Simulation summary

Ge6SSe3Te2 (P3m1), neutral antisite S on the Se sublattice (site 2 of 3), 36-atom simulation cell by evGW0@PBEsol => calculated widest band gap in the vicinity of the Fermi level 0.447 eV, calculated E_gap (HOMO-LUMO) 0.447 eV